Ti6AgIn in Amm2 | r2SCAN | largest atomic moment 1.05 μB | magnetisation 0.00 T | size of the spin polarisation at Fermi level 0.00 % | lead of parallel spins over the best other order -6 meV per magnetic atom
Ta3CoB5 in Amm2 | r2SCAN (remark: the magnetic order is undecided) | largest atomic moment 0.73 μB | magnetisation 0.00 T | size of the spin polarisation at Fermi level 0.00 % | lead of parallel spins over the best other order -3 meV per magnetic atom
L21 Ru2VGe | r2SCAN (remark: the magnetic order is undecided) | largest atomic moment 1.04 μB | magnetisation 0.22 T | size of the spin polarisation at Fermi level 98 % | lead of parallel spins over the best other order 4 meV per magnetic atom
Sc6Tl2O in Fm-3m | r2SCAN | largest atomic moment 0.32 μB | magnetisation 0.26 T | size of the spin polarisation at Fermi level 85 % | lead of parallel spins over the best other order 9 meV per magnetic atom